Computed values

At the hybrid DFT (HSE06) level, (Sc, Nb) co-doped monoclinic Hf0.5Zr0.5O2 (P21/c) with 12.5% Sc and 12.5% Nb on the cation sites (stress-free, one quasi-random Hf12Zr12Sc4Nb4O64 cell) (remark: not checked against measurements) shows a calculated band gap (counting any defect levels) of 4.45 eV. At the HSE06 on r²SCAN+rVV10 geometries level, a superlattice built from repeated rutile TiO2/SnO2 (100) bilayers (2 and 2 cation planes in turn, stress-free, space group Pc) (remark: not checked against measurements) shows a calculated band gap of 3.76 eV.